First-principles data

Compound, Space group, Functional, Mean electron mass [electron masses]
Pd4Te3Br4, P-1, r2SCAN+rVV10, 0.70
VP2O7, P-1, r2SCAN+U, 7.20
sodium osmium nitride (Na4OsN3), Cc, r2SCAN, 12.00
ordered NbIrGe0.5Si0.5, Pm, r2SCAN, 0.28
cubic perovskite RbZnF3, Pm-3m, r2SCAN, 0.45
Ba2Co3N2, Cmce, r2SCAN, 0.91
sodium terbium erbium telluride (Na3TbEr2Te6), C2/m, r2SCAN+rVV10, 0.45
Sr2Np2N5, Ima2, r2SCAN, 8.50
Al2CO, P-4m2, r2SCAN, 0.29
thorium plutonium nitride (Th2PuN5), C2/c, r2SCAN, 3.70
Sr5OS4, I4, r2SCAN+rVV10, 0.50
AcHCl2, P21/m, r2SCAN, 1.80
thallium iron iodide (TlFeI3), Pnma, r2SCAN+U+rVV10, 3.90
barium magnesium manganese oxide (BaMg30MnO32), P4/mmm, r2SCAN+U, 0.36
ordered CuGaTe0.5S1.5, C2, r2SCAN, 0.17
lanthanum bismuth selenide (LaBi3Se6), P21/m, r2SCAN+rVV10, 0.69
indium vanadium selenide (InVSe2), Cm, r2SCAN+rVV10, 1.20
orthorhombic CaTiO3, Pnma, r2SCAN, 0.92
Pb4Hf2Sb2O13, Imm2, r2SCAN, 0.37
lithium iron aluminum oxide (Li4Fe3AlO8), R-3m, r2SCAN+U, 3.00
ordered Hg0.5Cd0.5Cl, R-3m, r2SCAN+rVV10, 0.35
C10H23NO4, P-1, r2SCAN+rVV10, 3.70
NH3BH3, Pmn21, r2SCAN+rVV10, 0.89
C13H7CdNO5, P-1, r2SCAN+rVV10, 5.40
lanthanum aluminum rhodium oxide (La3Al2RhO9), P-3m1, r2SCAN, 1.30
cesium lanthanum sulfide (CsLaS2), R-3m, r2SCAN+rVV10, 0.58
KY(SO4)2, P-3, r2SCAN, 2.90
Li2BaBe4O6, P4/ncc, r2SCAN, 1.60
lithium barium copper oxide (LiBa2Cu3O6), Fmmm, r2SCAN, 1.60
radium cadmium arsenide (Ra2CdAs2), Cmc21, r2SCAN+rVV10, 0.12
SmAlO3 perovskite, -, r2SCAN, 0.83
strontium magnesium tin oxide (SrMg2Sn2O7), I4/mmm, r2SCAN, 0.33